Calculated properties

thermal-mode ALD Ru on Ru(10-11) (precursor: Ru(Me-amd)2(CO)2, co-reactant: N2H4), doses: 10 Pa for 2 s then 100 Pa for 10 s, with 5 s purges, Me-amd: N,N'-dimethylacetamidinate by a mean-field microkinetic model on rev-vdW-DF2 (worse than guessing on published processes) (remark: this model missed its lab check; the precursor already loosens a ligand as it lands; the model has no sink for the precursor's carbon, so any that stays limits growth; no sign that the precursor is stable; the precursor may go on decomposing, so the real window may end far lower; the film may be impure) → upper edge of the ALD window within the scanned range of 50 to 400 °C 400 °C